* paraelectric hexagonal YGaO3: GGA-PBE elastic constant C13 133.8 GPa, elastic constant C33 228.4 GPa, elastic constant C44 101.0 GPa, Poisson's ratio (Hill average) 0.308, longitudinal speed of sound in a polycrystal 6.855 km/s, transverse speed of sound in a polycrystal 3.614 km/s
* AuC12, sheet: rev-vdW-DF2 computed band gap 0.00 eV
* Sn4S3Se5 in Cm, monoclinic, ordered Cm structure with 33% unlike-atom pairs: LDA (remark: doubtful: it includes the strain energy of another functional's geometry) formation energy -0.41 eV/atom
* Ba2MnOs4Si4 in Cmcm, orthorhombic: GGA-PBE formation energy -0.28 eV/atom